rigid-ion Morse (force field) gives BST50 (Pmm2, No. 25) (remark: doubtful) an energy relative to the Imm2 ordering of -3.007 meV per atom.
WC gives AlInN$_{5}$Sc$_{3}$ (C2/c, No. 15) (remark: doubtful: it includes the strain energy of another functional's geometry) an energy relative to the Imm2 ordering of -15.09 meV per atom.
GGA-PBE predicts that MgO$_{3}$Zn$_{2}$ (Cm, No. 8) (remark: doubtful: it includes the strain energy of another functional's geometry) has an energy relative to the Imm2 ordering of 0.761 meV per atom.
HSE predicts that Al2GaP3 (Cm) (remark: doubtful: it includes the strain energy of another functional's geometry) has an energy relative to the Imm2 ordering of -0.181 meV per atom.
GGA-PBEsol gives N$_{3}$NbTiV (C2/m, No. 12) (remark: doubtful: it includes the strain energy of another functional's geometry) an energy relative to the Imm2 ordering of -6.981 meV per atom.
GGA-PBEsol gives AlAs$_{3}$In$_{2}$ (Cc, No. 9) (remark: doubtful: it includes the strain energy of another functional's geometry) an energy relative to the Imm2 ordering of -1.728 meV per atom.
TPSS predicts that TaNbN2 (C2) (remark: doubtful: it includes the strain energy of another functional's geometry) has an energy relative to the Imm2 ordering of -2.772 meV per atom.
MACE-MPA-0 (machine-learned potential) gives Al$_{2}$GaSb$_{3}$ (Cm, No. 8) (Cm-ordered) an energy relative to the Imm2 ordering of 0.186 meV per atom.
HSE predicts that Cd$_{2}$PbS$_{3}$ (Cc, No. 9) (Cc-ordered) (remark: doubtful: it includes the strain energy of another functional's geometry) has an energy relative to the Imm2 ordering of -1.971 meV per atom.
r2SCAN+rVV10 predicts that Al$_{2}$LaLuO$_{6}$ (Pmma, No. 51) (33% unlike-species pairs, Pmma ordering) (remark: doubtful: it includes the strain energy of another functional's geometry) has an energy relative to the Imm2 ordering of 5.480 meV per atom.
LDA (VWN) predicts that CdSe$_{2}$Sn$_{2}$Te (C2, No. 5) (50% unlike-species pairs, C2 ordering) (remark: doubtful: it includes the strain energy of another functional's geometry) has an energy relative to the Imm2 ordering of -1.201 meV per atom.
r²SCAN gives Ga3P2As (Cm) (Cm order) (remark: doubtful: it includes the strain energy of another functional's geometry) an energy relative to the Imm2 ordering of 1.652 meV per atom.